DFT results

| compound | system | functional | nearest-neighbour distance from the molecule's Cl to inhibitor H [Å] | h(Hf) of the precursor above the uppermost heavy atom of the unperturbed layer [Å] | Bader charge of the adsorbate [e] |
|---|---|---|---|---|---|
| clean Ru(0001) | trichloro(cyclopentadienyl)hafnium adsorbed on a full inhibitor layer of acetylacetone (enol) (bound by Hacac → C5H7O2* + ½ H2; 2.5 per nm²), supercell area of 1.57 nm² | r2SCAN+rVV10 | 2.77 | 0.3 | 0.00 |